Simulation summary

According to r²SCAN, the Cu2MnSnTe4(001) surface in I-42m, #121 (remark: on (001), C next to Cu, H to Cu and Mn) has a dissociative chemisorption energy of CH4 with fragments on neighbouring sites at the r²SCAN level of 2.16 eV.

According to r²SCAN, the Cd2Ge2As3P(101) surface in C2, #5 (remark: on (101), C next to Ge, H to P) has a dissociative chemisorption energy of CH4 with fragments on neighbouring sites at the r²SCAN level of -0.45 eV.

At the r²SCAN level, the silicon monotelluride(010) surface in Cmc21, #36 (remark: on (010), next to Te) shows a dissociative chemisorption energy of CH4 with fragments on neighbouring sites at the r²SCAN level of 2.68 eV.

According to r²SCAN, the Ti5Ta(10-10) surface in P-62m, #189 (remark: on (10−10), C next to Ti, H to Ta and Ti) has a dissociative chemisorption energy of CH4 with fragments on neighbouring sites at the r²SCAN level of -0.98 eV.

According to r²SCAN, the CeCo4B4-type LuRh4B4(001) surface (remark: on (001), nearest to Lu and Rh) has a dissociative chemisorption energy of CH4 with fragments on neighbouring sites at the r²SCAN level of 0.25 eV.

At the r²SCAN level, the Be4Te3Se(102) surface in I-42m, #121 (remark: on (102), C next to Be, H to Te) shows a dissociative chemisorption energy of CH4 with fragments on neighbouring sites at the r²SCAN level of 1.47 eV.

At the r²SCAN level, the Hf2Al3(100) surface in Fdd2, #43 (remark: on (100), next to Al and Hf) shows a dissociative chemisorption energy of CH4 with fragments on neighbouring sites at the r²SCAN level of -0.82 eV.

At the r²SCAN level, the (001) surface of Hf3Ni5 in Cmcm (remark: on the Ni side of (001), next to Hf and Ni) shows a dissociative chemisorption energy of CH4 with fragments on neighbouring sites at the r²SCAN level of -1.09 eV.

According to r²SCAN, the Li4Co3Ti3Nb2O16(010) surface in Cm, #8 (remark: on the second side of (010), C next to Co, H to O) has a dissociative chemisorption energy of CH4 with fragments on neighbouring sites at the r²SCAN level of 0.88 eV.

According to r²SCAN, the SrCuP(10-12) surface in P63/mmc, #194 (remark: on (10−12), C next to Sr, H to P) has a dissociative chemisorption energy of CH4 with fragments on neighbouring sites at the r²SCAN level of 1.01 eV.

At the r²SCAN level, the TaNb(100) surface in Cmmm, #65 (remark: on (100), next to Nb and Ta) shows a dissociative chemisorption energy of CH4 with fragments on neighbouring sites at the r²SCAN level of -0.62 eV.

According to r²SCAN, the LiGeTe2(001) surface in P-1, #2 (remark: on (001), C next to Ge, H to Te) has a dissociative chemisorption energy of CH4 with fragments on neighbouring sites at the r²SCAN level of -0.13 eV.

At the r²SCAN level, the cubic zinc monosulfide(110) surface (remark: on (110), nearest to S and Zn) shows a dissociative chemisorption energy of CH4 with fragments on neighbouring sites at the r²SCAN level of 1.33 eV.

At the r²SCAN level, the Ga2TeS2(110) surface in I41md, #109 (remark: on (110), C next to Ga, H to S) shows a dissociative chemisorption energy of CH4 with fragments on neighbouring sites at the r²SCAN level of 0.13 eV.

According to r²SCAN, the Zr2CoCuSn2(110) surface in I-42d, #122 (remark: on (110), next to Co and Zr) has a dissociative chemisorption energy of CH4 with fragments on neighbouring sites at the r²SCAN level of -0.49 eV.

At the r²SCAN level, the DyNi2As2(103) surface in I4/mmm, #139 (remark: on (103), nearest to Ni) shows a dissociative chemisorption energy of CH4 with fragments on neighbouring sites at the r²SCAN level of 1.47 eV.